formula  space group  case  functional  near-Fermi-level density of states (DOS, window half-width ≈ 0.2 eV) [states/eV per atom]
rhombohedral La4Zn2In(10-11) surface  R-3m, no. 166  8.9 Å film  DFT (PBEsol)  0.995